With DFT-r2SCAN, we obtain for CuGaSi2P4 (Pc) a density ρ of 3.54 g/cm^3, a signed distance to the hull of all other phases (positive above) of 10 meV atom⁻¹ and an energy of cohesion of 4.05 eV/atom.

Calculations on orthorhombic TiBBi (No. 63) with DFT-r2SCAN yield a density ρ of 8.21 g/cm^3, a signed distance to the hull of all other phases (positive above) of 132 meV atom⁻¹, an energy of cohesion of 4.89 eV/atom and a D(EF) of 0.35 per eV per atom.